Simulation summary

Calculations on SiCl4 adsorbed on amorphous HfO2 surface with an OH density of 6.7 nm⁻² (1.19 nm² supercell) with r2SCAN+rVV10 (remark: one patch of a glass that a learned potential made) yield a shortest adsorbate–surface Si–O distance (Si of the adsorbate, O of the surface) of 1.78 Å, a shortest adsorbate–surface Cl–Hf distance (Cl of the adsorbate, Hf of the surface) of 2.67 Å, a shortest adsorbate–surface Cl–H distance (Cl of the adsorbate, H of the surface) of 2.17 Å, a largest Si-Cl bond stretch on adsorption of 15 % and a net Bader charge of the adsorbed molecule of 0.07 e.
Calculations on (cyclopentadienyl)tris(dimethylamido)hafnium adsorbed on a full inhibitor layer of thiophene (bound by thiophene → C4H3S* + ½ H2; 4.7 per nm²), less one molecule per cell, on clean Cu(111) surface (1.48 nm² supercell) with optB88-vdW//r2SCAN+rVV10 (remark: not checked against measurements; the inhibitors move aside, over an unknown barrier) yield an energy of molecular adsorption, with negative values meaning bound of -0.91 eV.
Calculations on the reaction CCTBA → Co2(CO)5(C6H10)* + CO (CCTBA = dicobalt hexacarbonyl tert-butylacetylene) at a full inhibitor layer of (dimethylamino)trimethylsilane (bound by SiMe3(NMe2) + H* → SiC3H9* + C2H7N; 2.8 per nm²) on amorphous SiO2 surface with an OH density of 4.1 nm⁻² (1.45 nm² supercell) with rev-vdW-DF2//r2SCAN+rVV10 (remark: not checked against measurements; from a constrained structure, not a true saddle; one patch of a glass that a learned potential made; the slab has a lower form) yield an ETS relative to the separated reactants of 3.82 eV, a reaction barrier from the adsorbed state of 4.37 eV and a transition-state destabilization by the inhibitor (positive if raised), inhibited minus uninhibited surface at their respective best sites of 3.14 eV.
With transition-state theory on optB88-vdW//r2SCAN+rVV10, we obtain for Mo(CO)6 adsorbed on a full inhibitor layer of trichloro(propyl)silane (bound by Si(nPr)Cl3 → SiC3H7Cl2* + Cl*; 1.7 per nm²) on TiN(100) (clean surface) (1.78 nm² supercell) (remark: not checked against measurements; with estimated vibrations) an Arrhenius activation energy of molecular desorption at 250 °C of 1.15 eV, a log10 of the first-order rate constant for molecular desorption in s⁻¹ at 150 °C of 5.2, a log10 of the first-order rate constant for molecular desorption in s⁻¹ at 250 °C of 7.8 and a log10 of the first-order rate constant for molecular desorption in s⁻¹ at 350 °C of 9.6.
With transition-state theory on optB88-vdW//r2SCAN+rVV10, we obtain for AlCl3 adsorbed on a full inhibitor layer of aniline (bound by aniline → C6H6N* + ½ H2; 2.7 per nm²), less one molecule per cell, on clean W(110) surface (1.48 nm² supercell, gas pressure 10 Pa) (remark: not checked against measurements; with estimated vibrations) a common logarithm of the fraction of sites occupied by the intact molecule at equilibrium at 250 °C, disregarding reactions of 0.0.
Calculations on the reaction HfCp2Me2 → Hf(C5H5)Me2* + C5H5* (HfCp2Me2 = bis(cyclopentadienyl)dimethylhafnium) at a full inhibitor layer of 3-hexyne (bound by hexyne → C6H9* + ½ H2; 3.2 per nm²) on bare Ru(0001) (1.57 nm² cell, gas at 10 Pa) with transition-state theory on optB88-vdW//r2SCAN+rVV10 (remark: not checked against measurements; from a constrained structure, not a true saddle; with estimated vibrations) yield a log10(k/s⁻¹) from the adsorbed state at 250 °C of -27.2.